DFT results

compound, space group, case, functional, remark, result
Pt2ZnPb2, P-3m1, -, TM, -, density of states within about 0.2 eV of the Fermi level 0.428 states/eV per atom
Ir4Mg3Si, I4/mmm, -, PBEsol, -, density of states within about 0.2 eV of the Fermi level 0.350 states/eV per atom; shear modulus (Hill average) 102.5 GPa; Young's modulus (Hill average) 260.2 GPa; elastic constant C11 343.6 GPa; elastic constant C12 115.8 GPa; elastic constant C13 125.8 GPa
half-Heusler DyAuPb, -, -, MS-B86bl, -, density of states within about 0.2 eV of the Fermi level 2.660 states/eV per atom; mean Fermi velocity 0.592 10⁵ m/s; spin polarisation near the Fermi level -91.59 %; largest spin moment on one atom 4.593 μB
CaAuAs, P-6m2, uniaxial strain ε = +1.2% along [1-100], r²SCAN+D3(BJ), -, density of states within about 0.2 eV of the Fermi level 0.231 states/eV per atom; mean Fermi velocity 4.345 10⁵ m/s
MnRhCoSi, F-43m, -3% biaxial strain in the (001) plane, LDA, -, density of states within about 0.2 eV of the Fermi level 0.582 states/eV per atom; mean Fermi velocity 3.189 10⁵ m/s; spin polarisation near the Fermi level -1.98 %; largest spin moment on one atom 3.064 μB; magnetocrystalline anisotropy (positive for an easy axis) 0.113 meV/atom; magnetocrystalline anisotropy per volume (positive for an easy axis) 1.536 MJ/m³
Ni4SnSi3, Cmm2, -, PBEsol, -, density of states within about 0.2 eV of the Fermi level 0.290 states/eV per atom; shear modulus (Hill average) 62.24 GPa; Young's modulus (Hill average) 166.0 GPa; Poisson's ratio (Hill average) 0.334; longitudinal speed of sound in a polycrystal 5.879 km/s; transverse speed of sound in a polycrystal 2.938 km/s
CV2, P-3m1, -, LDA+SOC, -, density of states within about 0.2 eV of the Fermi level 0.568 states/eV per atom; mean Fermi velocity 2.090 10⁵ m/s
RhSn, P213, -, r2SCAN, -, density of states within about 0.2 eV of the Fermi level 0.264 states/eV per atom
CoZnAl2, Cmcm, -, r²SCAN+rVV10, -, density of states within about 0.2 eV of the Fermi level 0.312 states/eV per atom; spin polarisation near the Fermi level 7.88 %; largest spin moment on one atom 0.546 μB
Ta4Ni, I4/m, -, BEEF-vdW, -, density of states within about 0.2 eV of the Fermi level 1.106 states/eV per atom
ordered Sb3Te0.5Se1.5, Pm, -, SOGGA, -, density of states within about 0.2 eV of the Fermi level 0.456 states/eV per atom
Ge4SiC5, R3m, -, MN15-L, -, density of states within about 0.2 eV of the Fermi level 0.146 states/eV per atom
ZrAg3, Pm-3m, -, WC, -, density of states within about 0.2 eV of the Fermi level 1.472 states/eV per atom; mean Fermi velocity 2.551 10⁵ m/s
MoPd4, I4/m, -, LDA (VWN), -, density of states within about 0.2 eV of the Fermi level 0.838 states/eV per atom
Co7CuN2, P4/mmm, -, PBEsol, -, density of states within about 0.2 eV of the Fermi level 0.974 states/eV per atom; spin polarisation near the Fermi level -59.50 %; largest spin moment on one atom 1.957 μB
PtCu3, Pmm2, -2% uniaxial strain along [010], PBEsol, -, "density of states within about 0.2 eV of the Fermi level 0.338 states/eV per atom; mean Fermi velocity 6.146 10⁵ m/s; energy relative to the unstrained cell 3.972 meV/atom; uniaxial stress, positive in tension -4.979 GPa"
CuSiO3, R-3, -, PBEsol, -, density of states within about 0.2 eV of the Fermi level 0.541 states/eV per atom; spin polarisation near the Fermi level -99.55 %; largest spin moment on one atom 0.620 μB
RhAlCu2, Pmm2, -3% biaxial strain in the (001) plane, vdW-DF3-opt1, -, density of states within about 0.2 eV of the Fermi level 0.404 states/eV per atom
FeCo2Pd, P4/mmm, using the FeCo2Ni cell parameters, r²SCAN-L, -, density of states within about 0.2 eV of the Fermi level 0.738 states/eV per atom; mean Fermi velocity 3.917 10⁵ m/s; spin polarisation near the Fermi level -61.16 %; largest spin moment on one atom 2.706 μB
Cd3PtGa3Ge2, P-62m, -, PBEsol, doubtful, density of states within about 0.2 eV of the Fermi level 0.442 states/eV per atom
LuB2C2, P4/mbm, -, revTPSS, -, density of states within about 0.2 eV of the Fermi level 0.157 states/eV per atom
NbRu, Pm-3m, using the VRu cell parameters, r2SCAN, -, density of states within about 0.2 eV of the Fermi level 1.111 states/eV per atom; mean Fermi velocity 4.337 10⁵ m/s; elastic constant C12 518.1 GPa; elastic constant C44 137.7 GPa
MoRu2RhAl2, P4mm, -, SG4, -, density of states within about 0.2 eV of the Fermi level 0.566 states/eV per atom
CsCl-type ScZn, -, -, PBEsol, -, density of states within about 0.2 eV of the Fermi level 0.961 states/eV per atom; mean Fermi velocity 3.355 10⁵ m/s